First-principles data

Mg₄Hf₄Cu₃AgIn₄ (P-43m, cubic)
functional: PET-MAD-S 1.6 (machine-learned potential)
V/N: 18.9 A^3/atom